Computed values

formula	case	theory	remark	result
N penetration into Rh(100)	N coverage 5.2 nm⁻² (3 per cell), least strongly bound atom, lowest-energy subsurface site at depth ≤ 2.15 Å → lowest-energy site at depth 2.15–4.3 Å, others stay on the surface	rev-vdW-DF2 + harmonic transition-state theory	not checked against measurements	log10 of the rate constant in s⁻¹ (200 °C) -7.2; log10 of the rate constant in s⁻¹ (300 °C) -3.6; log10 of the rate constant in s⁻¹ (400 °C) -1.1
outward diffusion of B at the Si-terminated PtSi(011) surface	axes b < a < c, 1.3 B atoms/nm², from its most stable site up to 2.37 Å deep to that on the surface	RPBE + harmonic transition-state theory on rescaled rev-vdW-DF2 geometries and vibrations	not checked against measurements; a host atom moved far off its site; a lower route may have been missed; the saddle leads to a state with a displaced host atom	log10 of the rate constant in s⁻¹ (200 °C) 6.1; log10 of the rate constant in s⁻¹ (300 °C) 7.4; log10 of the rate constant in s⁻¹ (400 °C) 8.3
F out-diffusion at the Al/Co-terminated CoAl(110) surface	fluorine overlayer of 4.4 atoms/nm² (3 per cell), most loosely bound atom migrating from its most stable interstitial site in the top 2.15 Å to its most stable adsorption site, others left adsorbed	r2SCAN+rVV10 + harmonic transition-state theory on rescaled rev-vdW-DF2 geometries and vibrations	not checked against measurements; the slab may have a lower magnetic state	log10 of the rate constant in s⁻¹ (200 °C) 11.8; log10 of the rate constant in s⁻¹ (300 °C) 12.0; log10 of the rate constant in s⁻¹ (400 °C) 12.2
organosilicate glass (SiCOH) with one methyl group to each Si (modelled as Si22C22O33H66)	reaction Si-CH3 + CH3OH → Si-OCH3 + CH4 of one molecule with one Si-CH3 bond, at one 1.84 Å bond picked for a low transition state, with the attacked Si bonded to 3 O and 1 C, and the leaving C to 3 H and 1 Si at angles of 111°, 111° and 112° to the bond	transition-state theory on r2SCAN+rVV10	not checked against measurements; the glass is a bond-switching model; may be several orders of magnitude too high; no tunnelling or back reaction	log10 of the rate constant in s⁻¹ (once the molecule is beside the bond, 25 °C) -20.7; log10 of the rate per bond in s⁻¹ (in equilibrium with the gas at 1 bar, 25 °C) -20.7
diffusion of N toward the bulk at the stepped Ru(10-15) surface	N coverage 4.9 nm⁻² (5 per cell), least strongly bound atom, lowest-energy adsorption site → lowest-energy subsurface site (depth ≤ 2.15 Å), others stay on the surface	BEEF-vdW + harmonic transition-state theory on rescaled rev-vdW-DF2 geometries and vibrations	not checked against measurements; a lower route may have been missed	log10 of the rate constant in s⁻¹ (200 °C) -4.3; log10 of the rate constant in s⁻¹ (300 °C) -1.3; log10 of the rate constant in s⁻¹ (400 °C) 0.8
nitrogen outdiffusion at the tungsten (100) surface	nitrogen at 1.2 atoms per nm², moving from its lowest energy minimum at depths of 2.15 to 4.3 Å to its lowest at depths up to 2.15 Å	r2SCAN+rVV10 + harmonic transition-state theory on rescaled rev-vdW-DF2 geometries and vibrations	the same calculation in rev-vdW-DF2 missed its lab check	log10 of the rate constant in s⁻¹ (200 °C) 3.2; log10 of the rate constant in s⁻¹ (300 °C) 4.9; log10 of the rate constant in s⁻¹ (400 °C) 6.1
inward diffusion of C at the ferromagnetic Co(0001) surface	2.1 C nm⁻², initial state: lowest-energy site ≤ 2.15 Å deep, final state: lowest-energy site 2.15–4.3 Å deep	RPBE + harmonic transition-state theory on rescaled rev-vdW-DF2 geometries and vibrations	the same calculation in rev-vdW-DF2 missed its lab check; a lower route may have been missed	log10 of the rate constant in s⁻¹ (200 °C) -5.0; log10 of the rate constant in s⁻¹ (300 °C) -1.9; log10 of the rate constant in s⁻¹ (400 °C) 0.4
vitreous Al3O3N	reaction Al-N + NH3 → Al-NH2 + H-N of one molecule with one Al-N bond, for a representative 1.92 Å bond between the Al under attack (bound to 2 O, 2 N) and the leaving-group N (bound to 4 Al, at 100°, 101° and 113° to the bond)	transition-state theory on r2SCAN+rVV10	not checked against measurements; a learned potential made the glass; other bonds change too; may be several orders of magnitude too high; the search is unsure in glasses with a metal; includes the molecule's move from another atom, where it may react more easily; rough, as the saddle's unstable mode wasn't resolved; no tunnelling or back reaction	log10 of the rate constant in s⁻¹ (once the molecule is beside the bond, 25 °C) -17.4
vitreous GeSe2	reaction Ge-Se + HBr → Ge-Br + H-Se of one molecule with one Ge-Se bond, for one 2.39 Å Ge–Se bond chosen for its low-energy transition state, attacked Ge coordinated by 4 Se, leaving Se by 2 Ge, Ge–Se–Ge angle 103°	transition-state theory on r2SCAN+rVV10	not checked against measurements; a learned potential made the glass; may be several orders of magnitude too high; the highest of 3 saddles; a higher saddle may lie on the way; no tunnelling or back reaction	log10 of the rate constant in s⁻¹ (once the molecule is beside the bond, 25 °C) 4.1
vitreous SrTiO3	reaction Ti-O + H2 → Ti-H + H-O of one molecule with one Ti-O bond, at a single typical bond 1.74 Å long, where the attacked titanium has 5 Ti–O bonds and the leaving oxygen has 1 O–Ti and 3 O–Sr bonds, the reacting one at 111°, 127° and 142° to the others	transition-state theory on r2SCAN+rVV10	not checked against measurements; a learned potential made the glass; other bonds change too; may be several orders of magnitude too high; the search is unsure in glasses with a metal; reducing the cations instead may be far more favourable; includes the molecule's move from another atom, where it may react more easily; the attacked bond doesn't fully break; no tunnelling or back reaction	log10 of the rate constant in s⁻¹ (once the molecule is beside the bond, 25 °C) -4.1
oxygen outdiffusion at the iridium (111) surface	15.5 at./nm² of adsorbed O (9 per simulation cell), weakest-bound atom migrating from the deeper (2.15–4.3 Å) to the shallower (≤ 2.15 Å) subsurface region, most stable site in each, others as surface spectators	r2SCAN+rVV10 + harmonic transition-state theory on rescaled rev-vdW-DF2 geometries and vibrations	not checked against measurements; a lower route may have been missed; the saddle leads to a state with a displaced host atom	log10 of the rate constant in s⁻¹ (200 °C) -13.5; log10 of the rate constant in s⁻¹ (300 °C) -8.9; log10 of the rate constant in s⁻¹ (400 °C) -5.6
vitreous Ta3N5	reaction Ta-N + NH3 → Ta-NH2 + H-N of one molecule with one Ta-N bond, one representative bond of length 2.04 Å between the attacked Ta (bound to 6 N) and the departing N (bound to 4 Ta, at 99°, 112° and 127° to the bond)	transition-state theory on r2SCAN+rVV10	not checked against measurements; a learned potential made the glass; other bonds change too; the search is unsure in glasses with a metal; includes the molecule's move from another atom, where it may react more easily; the attacked bond doesn't fully break; no tunnelling or back reaction	log10 of the rate constant in s⁻¹ (once the molecule is beside the bond, 400 °C) -11.4; log10 of the rate constant in s⁻¹ (once the molecule is beside the bond, 900 °C) -0.8
vitreous Al2SiO5	reaction Al-O + HCl → Al-Cl + H-O of one molecule with one Al-O bond, one representative bond of length 1.75 Å between the attacked Al (bound to 4 O) and the departing O (bound to 1 Si and 2 Al, at 116° and 150° to the bond)	transition-state theory on r2SCAN+rVV10	not checked against measurements; a learned potential made the glass; may be several orders of magnitude too high; the search is unsure in glasses with a metal; the attacked bond doesn't fully break; a higher saddle may lie on the way; no tunnelling or back reaction	log10 of the rate constant in s⁻¹ (once the molecule is beside the bond, 25 °C) 4.7; log10 of the rate per bond in s⁻¹ (in equilibrium with the gas at 1 bar, 25 °C) -65.4
nitrogen outdiffusion at the molybdenum (111) surface	5.8 at./nm² of adsorbed N (3 per simulation cell), weakest-bound atom migrating from the deeper (2.15–4.3 Å) to the shallower (≤ 2.15 Å) subsurface region, most stable site in each, others as surface spectators	r2SCAN+rVV10 + harmonic transition-state theory on rescaled rev-vdW-DF2 geometries and vibrations	not checked against measurements	log10 of the rate constant in s⁻¹ (200 °C) -1.6; log10 of the rate constant in s⁻¹ (300 °C) 1.0; log10 of the rate constant in s⁻¹ (400 °C) 2.8